Simulation summary

compound	method	enthalpy of formation [eV atom⁻¹]
orthorhombic perovskite BaPbO3	DFT (PBE)	-1.7